Calculated properties

1. gas-phase reaction Ga(tBu)3 + HF → Ga(tBu)2F + isobutane: transition-state theory on CCSD(T)//PBE0-D3(BJ) (remark: not checked against measurements; the barrier from the reactants' complex may be much higher) decadic logarithm of the rate per molecule (s⁻¹) at T = 200 °C with 100 Pa of the co-reactant 0.6, decadic logarithm of the rate per molecule (s⁻¹) at T = 300 °C with 100 Pa of the co-reactant 1.0, decadic logarithm of the rate per molecule (s⁻¹) at T = 400 °C with 100 Pa of the co-reactant 1.3
2. the gas-phase reaction Mo(NtBu)2(Me-amd)2 + NH3 → Mo(NtBu)2(NH2)(Me-amd) + HMe-amd, Me-amd: N,N'-dimethylacetamidinato: transition-state theory on ωB97M-V (remark: not checked against measurements; the saddle lies below the separated products; the barrier from the reactants' complex may be much higher) decadic logarithm of the rate per molecule (s⁻¹) at T = 200 °C with 100 Pa of the co-reactant -2.3, decadic logarithm of the rate per molecule (s⁻¹) at T = 300 °C with 100 Pa of the co-reactant -1.7, decadic logarithm of the rate per molecule (s⁻¹) at T = 400 °C with 100 Pa of the co-reactant -1.2
3. gas-phase reaction SiH2I2 + NH3 → SiHI2(NH2) + H2: transition-state theory on ωB97M-V//PBE0-D3(BJ) (remark: not checked against measurements; the barrier from the reactants' complex may be much higher) decadic logarithm of the rate per molecule (s⁻¹) at T = 200 °C with 100 Pa of the co-reactant -13.4, decadic logarithm of the rate per molecule (s⁻¹) at T = 300 °C with 100 Pa of the co-reactant -10.6, decadic logarithm of the rate per molecule (s⁻¹) at T = 400 °C with 100 Pa of the co-reactant -8.6
4. gas-phase reaction HfCp2Cl2 + H2O → HfCp2Cl(OH) + HCl: transition-state theory on r2SCAN-D4//PBE0-D3(BJ) (remark: not checked against measurements; the saddle lies below the separated products; the barrier from the reactants' complex may be much higher) decadic logarithm of the rate per molecule (s⁻¹) at T = 200 °C with 100 Pa of the co-reactant -0.5, decadic logarithm of the rate per molecule (s⁻¹) at T = 300 °C with 100 Pa of the co-reactant -0.1, decadic logarithm of the rate per molecule (s⁻¹) at T = 400 °C with 100 Pa of the co-reactant 0.3
5. the gas-phase reaction WCl6 + H2O → WCl5(OH) + HCl: transition-state theory on CCSD(T)//PBE0-D3(BJ) (remark: not checked against measurements; the barrier from the reactants' complex may be much higher) decadic logarithm of the rate per molecule (s⁻¹) at T = 200 °C with 100 Pa of the co-reactant -6.6, decadic logarithm of the rate per molecule (s⁻¹) at T = 300 °C with 100 Pa of the co-reactant -4.9, decadic logarithm of the rate per molecule (s⁻¹) at T = 400 °C with 100 Pa of the co-reactant -3.6
6. the gas-phase reaction Y(OMe)3 + NH3 → Y(NH2)(OMe)2 + MeOH: transition-state theory on ωB97M(2)//ωB97M-V (remark: not checked against measurements; the saddle lies below the separated products; the reactants first form a complex; the barrier from the reactants' complex may be much higher) decadic logarithm of the rate per molecule (s⁻¹) at T = 200 °C with 100 Pa of the co-reactant -2.0, decadic logarithm of the rate per molecule (s⁻¹) at T = 300 °C with 100 Pa of the co-reactant -0.4, decadic logarithm of the rate per molecule (s⁻¹) at T = 400 °C with 100 Pa of the co-reactant 0.7
7. gas-phase reaction NbI5 + H2O → NbI4(OH) + HI: transition-state theory on ωB97M(2)//PBE0-D3(BJ) (remark: not checked against measurements; the barrier from the reactants' complex may be much higher) decadic logarithm of the rate per molecule (s⁻¹) at T = 200 °C with 100 Pa of the co-reactant -1.2, decadic logarithm of the rate per molecule (s⁻¹) at T = 300 °C with 100 Pa of the co-reactant -0.5, decadic logarithm of the rate per molecule (s⁻¹) at T = 400 °C with 100 Pa of the co-reactant -0.1
8. the gas-phase reaction Ti(C5Me5)(OMe)3 + HF → TiF(OMe)3 + C5Me5H: transition-state theory on PBE0-D3(BJ) (remark: not checked against measurements; the barrier from the reactants' complex may be much higher) decadic logarithm of the rate per molecule (s⁻¹) at T = 200 °C with 100 Pa of the co-reactant -5.2, decadic logarithm of the rate per molecule (s⁻¹) at T = 300 °C with 100 Pa of the co-reactant -3.9, decadic logarithm of the rate per molecule (s⁻¹) at T = 400 °C with 100 Pa of the co-reactant -2.9
9. gas-phase reaction MoOF3 + NH3 → MoOF2(NH2) + HF: transition-state theory on r2SCAN-D4//PBE0-D3(BJ) (remark: not checked against measurements; the saddle lies below the separated products; the barrier from the reactants' complex may be much higher) decadic logarithm of the rate per molecule (s⁻¹) at T = 200 °C with 100 Pa of the co-reactant 0.4, decadic logarithm of the rate per molecule (s⁻¹) at T = 300 °C with 100 Pa of the co-reactant 0.8, decadic logarithm of the rate per molecule (s⁻¹) at T = 400 °C with 100 Pa of the co-reactant 1.1
10. gas-phase reaction Sc(MeCp)3 + H2O → Sc(MeCp)2(OH) + MeCpH: transition-state theory on r2SCAN-D4//PBE0-D3(BJ) (remark: not checked against measurements; the reactants first form a complex; the barrier from the reactants' complex may be much higher) decadic logarithm of the rate per molecule (s⁻¹) at T = 200 °C with 100 Pa of the co-reactant 6.9, decadic logarithm of the rate per molecule (s⁻¹) at T = 300 °C with 100 Pa of the co-reactant 6.1, decadic logarithm of the rate per molecule (s⁻¹) at T = 400 °C with 100 Pa of the co-reactant 5.6
11. gas-phase reaction SiMe2(OMe)2 + H2O → SiMe2(OH)(OMe) + MeOH: transition-state theory on ωB97M(2)//PBE0-D3(BJ) (remark: not checked against measurements; the barrier from the reactants' complex may be much higher) decadic logarithm of the rate per molecule (s⁻¹) at T = 200 °C with 100 Pa of the co-reactant -10.5, decadic logarithm of the rate per molecule (s⁻¹) at T = 300 °C with 100 Pa of the co-reactant -8.3, decadic logarithm of the rate per molecule (s⁻¹) at T = 400 °C with 100 Pa of the co-reactant -6.8
12. gas-phase reaction ZnF2 + H2O → ZnF(OH) + HF: transition-state theory on CCSD(T)//PBE0-D3(BJ) (remark: not checked against measurements; the saddle lies below the separated products; the reactants first form a complex; the barrier from the reactants' complex may be much higher) decadic logarithm of the rate per molecule (s⁻¹) at T = 200 °C with 100 Pa of the co-reactant 5.3, decadic logarithm of the rate per molecule (s⁻¹) at T = 300 °C with 100 Pa of the co-reactant 5.5, decadic logarithm of the rate per molecule (s⁻¹) at T = 400 °C with 100 Pa of the co-reactant 5.2
13. gas-phase reaction Fe(iPr-amd)2 + NH3 → Fe(NH2)(iPr-amd) + HiPr-amd, iPr-amd: N,N'-diisopropylacetamidinato: transition-state theory on ωB97M-V//PBE0-D3(BJ) (remark: not checked against measurements; the saddle lies below the separated products; the reactants first form a complex; the barrier from the reactants' complex may be much higher) decadic logarithm of the rate per molecule (s⁻¹) at T = 200 °C with 100 Pa of the co-reactant 0.9, decadic logarithm of the rate per molecule (s⁻¹) at T = 300 °C with 100 Pa of the co-reactant 2.6, decadic logarithm of the rate per molecule (s⁻¹) at T = 400 °C with 100 Pa of the co-reactant 2.5
14. the gas-phase reaction Rh(C5Me5)(cod) + NH3 → Rh(NH2)(cod) + C5Me5H, cod: 1,5-cyclooctadiene: transition-state theory on PBE0-D3(BJ) (remark: not checked against measurements; the saddle lies below the separated products; the barrier from the reactants' complex may be much higher) decadic logarithm of the rate per molecule (s⁻¹) at T = 200 °C with 100 Pa of the co-reactant -17.8, decadic logarithm of the rate per molecule (s⁻¹) at T = 300 °C with 100 Pa of the co-reactant -14.5, decadic logarithm of the rate per molecule (s⁻¹) at T = 400 °C with 100 Pa of the co-reactant -12.1
15. gas-phase reaction ZnEt2 + H2S → ZnEt(SH) + C2H6: transition-state theory on CCSD(T)//PBE0-D3(BJ) (remark: not checked against measurements; the barrier from the reactants' complex may be much higher) decadic logarithm of the rate per molecule (s⁻¹) at T = 200 °C with 100 Pa of the co-reactant -5.5, decadic logarithm of the rate per molecule (s⁻¹) at T = 300 °C with 100 Pa of the co-reactant -4.1, decadic logarithm of the rate per molecule (s⁻¹) at T = 400 °C with 100 Pa of the co-reactant -3.1
16. the gas-phase reaction Ti(NEtMe)4 + H2O → Ti(NEtMe)3(OH) + HNEtMe: transition-state theory on r2SCAN-D4//PBE0-D3(BJ) (remark: not checked against measurements; the barrier from the reactants' complex may be much higher) decadic logarithm of the rate per molecule (s⁻¹) at T = 200 °C with 100 Pa of the co-reactant 0.9, decadic logarithm of the rate per molecule (s⁻¹) at T = 300 °C with 100 Pa of the co-reactant 1.0, decadic logarithm of the rate per molecule (s⁻¹) at T = 400 °C with 100 Pa of the co-reactant 1.1
17. the gas-phase reaction In(NMe2)3 + H2O → In(NMe2)2(OH) + HNMe2: transition-state theory on ωB97M(2)//PBE0-D3(BJ) (remark: not checked against measurements; the saddle lies below the separated products; the reactants first form a complex; the barrier from the reactants' complex may be much higher) decadic logarithm of the rate per molecule (s⁻¹) at T = 200 °C with 100 Pa of the co-reactant 6.7, decadic logarithm of the rate per molecule (s⁻¹) at T = 300 °C with 100 Pa of the co-reactant 5.9, decadic logarithm of the rate per molecule (s⁻¹) at T = 400 °C with 100 Pa of the co-reactant 5.4
18. gas-phase reaction SnF4 + H2O → SnF3(OH) + HF: transition-state theory on ωB97M-V//PBE0-D3(BJ) (remark: not checked against measurements; the saddle lies below the separated products; the reactants first form a complex; the barrier from the reactants' complex may be much higher) decadic logarithm of the rate per molecule (s⁻¹) at T = 200 °C with 100 Pa of the co-reactant 3.4, decadic logarithm of the rate per molecule (s⁻¹) at T = 300 °C with 100 Pa of the co-reactant 3.4, decadic logarithm of the rate per molecule (s⁻¹) at T = 400 °C with 100 Pa of the co-reactant 3.3
19. gas-phase reaction MoI4 + NH3 → MoI3(NH2) + HI: transition-state theory on r2SCAN-D4//PBE0-D3(BJ) (remark: not checked against measurements; the saddle lies below the separated products; the barrier from the reactants' complex may be much higher) decadic logarithm of the rate per molecule (s⁻¹) at T = 200 °C with 100 Pa of the co-reactant -3.1, decadic logarithm of the rate per molecule (s⁻¹) at T = 300 °C with 100 Pa of the co-reactant -2.0, decadic logarithm of the rate per molecule (s⁻¹) at T = 400 °C with 100 Pa of the co-reactant -1.1
20. gas-phase reaction GaH3 + H2O → GaH2(OH) + H2: transition-state theory on ωB97M-V//PBE0-D3(BJ) (remark: not checked against measurements; the barrier from the reactants' complex may be much higher) decadic logarithm of the rate per molecule (s⁻¹) at T = 200 °C with 100 Pa of the co-reactant -2.0, decadic logarithm of the rate per molecule (s⁻¹) at T = 300 °C with 100 Pa of the co-reactant -1.0, decadic logarithm of the rate per molecule (s⁻¹) at T = 400 °C with 100 Pa of the co-reactant -0.3
21. gas-phase reaction AlCp3 + H2O → AlCp2(OH) + CpH: transition-state theory on r2SCAN-D4//PBE0-D3(BJ) (remark: not checked against measurements; the reactants first form a complex; the barrier from the reactants' complex may be much higher) decadic logarithm of the rate per molecule (s⁻¹) at T = 200 °C with 100 Pa of the co-reactant 6.1, decadic logarithm of the rate per molecule (s⁻¹) at T = 300 °C with 100 Pa of the co-reactant 5.3, decadic logarithm of the rate per molecule (s⁻¹) at T = 400 °C with 100 Pa of the co-reactant 4.7
22. gas-phase reaction Si3H8 + HF → SiH(SiH3)2F + H2: transition-state theory on ωB97M(2)//PBE0-D3(BJ) (remark: not checked against measurements; the barrier from the reactants' complex may be much higher) decadic logarithm of the rate per molecule (s⁻¹) at T = 200 °C with 100 Pa of the co-reactant -12.1, decadic logarithm of the rate per molecule (s⁻¹) at T = 300 °C with 100 Pa of the co-reactant -9.4, decadic logarithm of the rate per molecule (s⁻¹) at T = 400 °C with 100 Pa of the co-reactant -7.6
23. gas-phase reaction V(NMe2)4 + H2O → V(NMe2)3(OH) + HNMe2: transition-state theory on ωB97M-V//PBE0-D3(BJ) (remark: not checked against measurements; the barrier from the reactants' complex may be much higher) decadic logarithm of the rate per molecule (s⁻¹) at T = 200 °C with 100 Pa of the co-reactant 0.3, decadic logarithm of the rate per molecule (s⁻¹) at T = 300 °C with 100 Pa of the co-reactant 0.7, decadic logarithm of the rate per molecule (s⁻¹) at T = 400 °C with 100 Pa of the co-reactant 1.0
24. gas-phase reaction PdCp(allyl) + H2O → PdCp(OH) + propene: transition-state theory on ωB97M(2)//PBE0-D3(BJ) (remark: not checked against measurements; the saddle lies below the separated products; a ground state's spin is unsure; the products need a change of spin; the barrier from the reactants' complex may be much higher) decadic logarithm of the rate per molecule (s⁻¹) at T = 200 °C with 100 Pa of the co-reactant -10.1, decadic logarithm of the rate per molecule (s⁻¹) at T = 300 °C with 100 Pa of the co-reactant -7.9, decadic logarithm of the rate per molecule (s⁻¹) at T = 400 °C with 100 Pa of the co-reactant -6.3